First-principles data

Within harmonic transition-state theory on RPBE//rev-vdW-DF2, the reaction HCHO* → CH2* + O* on Ir(100) is found to have a log10 of the forward rate constant in s⁻¹ (200 °C) of 5.3, a log10 of the forward rate constant in s⁻¹ (300 °C) of 6.8, a log10 of the forward rate constant in s⁻¹ (400 °C) of 7.8, a log10 of the backward rate constant in s⁻¹ (300 °C, per site at unit coverages) of 3.8 and a log10 of the reaction probability per collision from the gas (300 °C) of -5.4.
A Cl interstitial defect in diamond cubic Si [Fd-3m] (charge 0, spin 1/2, about C2 symmetry, nucleus: Si with 4 Si at 2.34 to 2.36 Å, 5.43 Å from the atom with the most spin, mean of 2 alike) was studied in PBEsol on HSE06 geometries (remark: the cell is far too small for this state; sensitive to the k-mesh), where its net spin on the atom (in its Voronoi cell) equals 0.009 electrons.
S incorporated on the O sublattice in bixbyite La2O3 was studied in DD-RSH-CAM, where its zero phonon line (hole capture at charge -1) equals 5.43 eV, its relaxation energy (hole capture at charge -1) equals 0.91 eV, its mean phonon energy (hole capture at charge -1) equals 48 meV, its lower bound on the Huang Rhys factor (hole capture at charge -1) equals 18.9, its classical barrier to nonradiative capture (hole capture at charge -1) equals 5.63 eV and its emission peak if radiative (hole capture at charge -1) equals 4.52 eV.
Si2Cl6 on silicon-terminated CoSi2(111) with a pre-existing N,N′-diisopropylacetamidinate (iPr-amd) coverage of 1.3 per nm² (1.49 nm² cell, iPr-amd: N,N'-diisopropylacetamidinate) was studied in RPBE//rev-vdW-DF2 (remark: the same calculation in rev-vdW-DF2 missed its lab check on clean surfaces), where its adsorption energy (negative if bound) equals 0.35 eV.